Computed values

- interstitial H in amorphous Ga-Zn oxide (Ga:Zn = 1:5), charge -1, with H bonded to Zn at 1.61 Å, Zn at 1.76 Å, and 2.60 Å from the nearest O: DFT (r2SCAN) (remark: a learned potential made the glass; this method's wavenumbers just missed their lab check) highest harmonic wavenumber of H 1732 cm-1, Bader charge of H -0.42 e
- V_O+H complex in a-SnZnO with Sn:Zn = 1:1, charge: -1, H–Sn bond: 1.81 Å, H–Zn bond: 2.04 Å, nearest O to H: 2.54 Å: DFT (r2SCAN) (remark: a learned potential made the glass; this method's wavenumbers just missed their lab check) highest harmonic wavenumber of H 1526 cm-1, Bader charge of H -0.44 e
- interstitial H in amorphous In-Si-Zn oxide (In:Si:Zn = 3:1:2), charge -1, with H bonded to In at 1.86 Å, In at 2.19 Å, and 2.62 Å from the nearest O: DFT (r2SCAN) (remark: a learned potential made the glass; this method's wavenumbers just missed their lab check) highest harmonic wavenumber of H 1274 cm-1, Bader charge of H -0.42 e
- V_O+H complex in a-GaSnO with Ga:Sn = 1:1, defect charge -1, H bridging two Ga at 1.64 and 1.80 Å, H to nearest O 2.58 Å: DFT (r2SCAN) (remark: a learned potential made the glass; this method's wavenumbers just missed their lab check) highest harmonic wavenumber of H 1731 cm-1, Bader charge of H -0.47 e
- single hydrogen atom at an oxygen vacancy site in amorphous In-Al-Zn oxide, cation ratio In:Al:Zn = 3:1:2, defect charge +1, H bridging two Al at 1.72 and 1.73 Å, H to nearest O 2.63 Å: DFT (r2SCAN) (remark: a learned potential made the glass; this method's wavenumbers just missed their lab check) highest harmonic wavenumber of H 1750 cm-1, Bader charge of H -0.81 e
- single hydrogen atom at an oxygen vacancy site in amorphous Ga-Sn-Zn oxide, cation ratio Ga:Sn:Zn = 1:2:4, -1 charge state, H–Ga bond length 1.55 Å, shortest H···O distance 2.75 Å: DFT (r2SCAN) (remark: a learned potential made the glass; this method's wavenumbers just missed their lab check) highest harmonic wavenumber of H 1968 cm-1, Bader charge of H -0.41 e
- V_O+H complex in a-InSiO with In:Si = 14:1, defect charge +1, H bridging two In at 1.89 and 1.96 Å, H to nearest O 2.55 Å: DFT (r2SCAN) (remark: a learned potential made the glass; this method's wavenumbers just missed their lab check) highest harmonic wavenumber of H 1547 cm-1, Bader charge of H -0.47 e